Simulation summary

As₃In₄N₈Y (space group #156), on the lattice of In4YSc3N8 / PBEsol / mean nearest-neighbour distance: 2.084 Å / mean As-site bond distance (CN = 4): 2.067 Å
silica (space group #20), +2% biaxial strain in the (001) plane, other dimensions held / r²SCAN / mean nearest-neighbour distance: 1.608 Å / smallest first-neighbour distance of oxygen: 1.602 Å / largest O–ligand distance in the first coordination shell: 1.614 Å
Cu₅NiSn₂ (space group #25), +2.4% uniaxial strain along [001], other dimensions held / r²SCAN / mean nearest-neighbour distance: 2.608 Å / smallest first-neighbour distance of copper: 2.565 Å / largest Cu–ligand distance in the first coordination shell: 3.069 Å
ZnTlGe (space group P63mc), on the lattice of LiTlGe / PBEsol / mean nearest-neighbour distance: 2.700 Å / mean Zn-site bond distance (CN = 9): 3.028 Å